formula  space group  functional  formation energy [eV/atom]  measured
tetragonal B2 Be1 Tc2  P4/mbm  r²SCAN  -0.5  -
orthorhombic Ac1 B1 In2 Ru2  Cmcm  r²SCAN  -0.4  -
BaPdHfS3  Ama2  r²SCAN  -1.7  -
hexagonal Al1 C2 Ge1 V4  P6̄m2  r²SCAN  -0.6  -
orthorhombic Mo11 V1  Immm  r²SCAN  0.0  -
cubic Au1 Sb1 Ti6  Pm3̄  r²SCAN  -0.4  -
hexagonal Au1 Mg6 Pb2  P6̄2m  r²SCAN  -0.3  -
BeF2  P1  r²SCAN+rVV10  -3.5  BeF2 (phase not stated): formation enthalpy = -1026.8 kJ/mol (298 K)